Sr2Mg5In3 [P-4m2, tetragonal], neutral magnesium monovacancy (VMg) (site 4 of 4), pure-element reservoirs, 30-atom supercell by GGA-PBEsol => ΔE_f 0.53 eV
Mg4SnSb [P4/mmm], neutral C interstitial, 48-atom cell, from the pure elements by MS-PBEl (remark: doubtful: it includes the strain energy of another functional's geometry) => ΔE_f 0.99 eV
K5AuO2Te [P4/mmm, tetragonal], neutral tellurium monovacancy (VTe), pure-element reservoirs, 36-atom supercell by MACE-MPA-0+D3(BJ) (machine-learned potential) => ΔE_f 3.45 eV
LaZn3Si [I4mm, tetragonal], neutral zinc monovacancy (VZn) (4-fold site), pure-element reservoirs, 25-atom supercell by r²SCAN => ΔE_f 1.38 eV
CaAuBi2 [P4/nmm, tetragonal], neutral bismuth-on-gold antisite (BiAu), pure-element reservoirs, 32-atom supercell by BEEF-vdW (remark: doubtful: it includes the strain energy of another functional's geometry) => ΔE_f 0.98 eV
In5As2Sb3 [C2/m], neutral In interstitial, 30-atom cell, from the pure elements by GGA-PBEsol => ΔE_f 0.75 eV
Zr2TaMoC4 [P1, triclinic], neutral molybdenum-on-zirconium antisite (MoZr) (site 1 of 2), pure-element reservoirs, 32-atom supercell by PET-OMat-S (machine-learned potential) => ΔE_f 2.08 eV
La2Au7Al3 [P2/m, monoclinic], neutral gold monovacancy (VAu) (site 5 of 5), pure-element reservoirs, 24-atom supercell by r²SCAN => ΔE_f 1.07 eV
Ta3Bi2S6 [P63/mcm, hexagonal], neutral sulfur-on-bismuth antisite (SBi), pure-element reservoirs, 44-atom supercell by r²SCAN => ΔE_f 0.89 eV
LiLaC2O6 [C2/c, monoclinic], neutral lithium-on-lanthanum antisite (LiLa), pure-element reservoirs, 40-atom supercell by r2SCAN+rVV10 => ΔE_f 10.10 eV
Y3IrAl3SnGe [P3, trigonal], neutral iridium-on-aluminum antisite (IrAl), pure-element reservoirs, 27-atom supercell by HSE (remark: doubtful: it includes the strain energy of another functional's geometry) => ΔE_f 0.17 eV
In3AlN4 [Pmm2, orthorhombic], neutral nitrogen monovacancy (VN) (next to 4 In), pure-element reservoirs, 32-atom supercell by SevenNet-l3i5 (machine-learned potential) => ΔE_f 1.67 eV
Y3Sc4AlN8 [P2, monoclinic], neutral nitrogen monovacancy (VN) (next to 1 Al, 2 Sc and 3 Y), pure-element reservoirs, 32-atom supercell by WC (remark: doubtful: it includes the strain energy of another functional's geometry) => ΔE_f 3.65 eV
HgNO3I [Pnma], neutral Li interstitial, 48-atom cell, from the pure elements by PET-OMat-S+D3(BJ) (machine-learned potential) => ΔE_f -2.68 eV
Pd6NiAg [P4/mmm, tetragonal], neutral palladium monovacancy (VPd) (next to 4 Ag and 8 Pd), pure-element reservoirs, 32-atom supercell by r²SCAN (remark: doubtful: it includes the strain energy of another functional's geometry) => ΔE_f 0.93 eV
GaAl5P3Sb3 [Pmm2, orthorhombic], neutral gallium-on-phosphorus antisite (GaP) (site 2 of 2), pure-element reservoirs, 24-atom supercell by GGA-PBEsol => ΔE_f 2.71 eV
Pt7PdGe3Si5 [Pm], neutral Pt vacancy (next to 1 Ge, 4 Pt and 5 Si), 32-atom cell, from the pure elements by GGA-PBEsol => ΔE_f 1.96 eV
Rh3Cu [C2/m, monoclinic], neutral rhodium monovacancy (VRh) (site 2 of 3), 32-atom host supercell, Cu-rich regime by r2SCAN+D3(BJ)-ATM => ΔE_f 1.63 eV
In4N3P [Pm, monoclinic], neutral native phosphorus interstitial (P_i), pure-element reservoirs, 32-atom supercell by MACE-MPA-0 (machine-learned potential) => ΔE_f 1.85 eV
Sc4IrCu2Zn [R-3m, rhombohedral], neutral zinc monovacancy (VZn), pure-element reservoirs, 32-atom supercell by LDA (remark: doubtful: it includes the strain energy of another functional's geometry) => ΔE_f 1.70 eV
BaMg2MnSe4 [P21/m, monoclinic], neutral barium monovacancy (VBa), pure-element reservoirs, 32-atom supercell by PET-OMat-S (machine-learned potential) => ΔE_f 4.41 eV
AuCu3-type uranium trialuminide, neutral native uranium interstitial (U_i), 32-atom host supercell, U-rich regime by GGA-PBEsol => ΔE_f 0.45 eV
MgLuAlO4 [R3m, rhombohedral], neutral oxygen monovacancy (VO) (next to 1 Al), pure-element reservoirs, 28-atom supercell by SevenNet-0+D3(BJ) (machine-learned potential) => ΔE_f 7.63 eV
MoNiB2 [P21/m, monoclinic], neutral hydrogen interstitial (H_i), pure-element reservoirs, 32-atom supercell by BEEF-vdW (remark: doubtful: it includes the strain energy of another functional's geometry) => ΔE_f 1.39 eV
TaW4N5 [P-6m2, hexagonal], neutral tantalum monovacancy (VTa), pure-element reservoirs, 40-atom supercell by GGA-PBEsol => ΔE_f 0.72 eV
Ti3CoS6 [R-3, rhombohedral], neutral cobalt-on-sulfur antisite (CoS), pure-element reservoirs, 30-atom supercell by MACE-MPA-0 (machine-learned potential) => ΔE_f 3.38 eV
LaGaOSe2 [Pca21, orthorhombic], neutral lithium interstitial (Li_i), pure-element reservoirs, 40-atom supercell by GGA-PBEsol => ΔE_f -0.47 eV
CaRhAl11 [P-1, triclinic], neutral calcium-on-aluminum antisite (CaAl) (next to 10 Al), pure-element reservoirs, 26-atom supercell by HSE (remark: doubtful: it includes the strain energy of another functional's geometry) => ΔE_f 1.53 eV
Ga5AlN5As [Cm, monoclinic], neutral gallium monovacancy (VGa) (site 1 of 5), pure-element reservoirs, 36-atom supercell by SevenNet-l3i5 (machine-learned potential) => ΔE_f 0.13 eV
Hf2Ta2NbC5 [I4/mmm], neutral Nb vacancy, 50-atom cell, from the pure elements by GGA-PBEsol => ΔE_f 5.97 eV
BaAgF5 [P-1, triclinic], neutral fluorine monovacancy (VF) (site 3 of 5), pure-element reservoirs, 28-atom supercell by HSE (remark: doubtful: it includes the strain energy of another functional's geometry) => ΔE_f 1.31 eV
TiNbGaC [P-6m2, hexagonal], neutral titanium-on-niobium antisite (TiNb), pure-element reservoirs, 32-atom supercell by HSE (remark: doubtful: it includes the strain energy of another functional's geometry) => ΔE_f -0.36 eV